{"compound": "tetragonal GeSi4Sn", "space_group": "I-4m2", "system": "+1.2% [110]/[001] shear strain", "method": "DFT (r2SCAN)", "lowest optical phonon at the zone centre (negative if imaginary) [cm⁻¹]": 85.39}
{"compound": "Pd3Ag", "space_group": "Pm-3m", "system": "-1.5% biaxial strain in the (001) plane", "method": "hybrid DFT (HSE06)", "lowest optical phonon at the zone centre (negative if imaginary) [cm⁻¹]": 135.3}
{"compound": "ScInAl2N4", "space_group": "P2/m", "system": "at 6 GPa", "method": "DFT (PBEsol)", "lowest optical phonon at the zone centre (negative if imaginary) [cm⁻¹]": 162.3, "mean lattice thermal conductivity at 300 K [W/(m K)]": 18.13, "mean lattice thermal conductivity at 300 K with a single isotope of each element [W/(m K)]": 18.15}
{"compound": "rhombohedral Ni2O6SbSc", "space_group": "R3", "system": "-1% biaxial strain parallel to (11-20)", "method": "DFT (r2SCAN)", "remark": "not the ground state", "lowest optical phonon at the zone centre (negative if imaginary) [cm⁻¹]": 179.1}
{"compound": "tetragonal AgCl4Cu3", "space_group": "I-42m", "system": "+1.6% biaxial strain parallel to (001)", "method": "GFN1-xTB (tight binding)", "lowest optical phonon at the zone centre (negative if imaginary) [cm⁻¹]": 57.54}
{"compound": "monoclinic Cl2INZn3", "space_group": "Pm", "method": "r2SCAN+rVV10", "lowest optical phonon at the zone centre (negative if imaginary) [cm⁻¹]": 55.95}
{"compound": "stannite Cu2HgGeS4", "space_group": "I-42m", "system": "+2.25% shear strain between [001] and [110]", "method": "DFT (PBEsol)", "lowest optical phonon at the zone centre (negative if imaginary) [cm⁻¹]": 44.53}
{"compound": "rhombohedral H2TeZr", "space_group": "R3m", "method": "MACE-MPA-0 (machine-learned potential)", "lowest optical phonon at the zone centre (negative if imaginary) [cm⁻¹]": 124.2}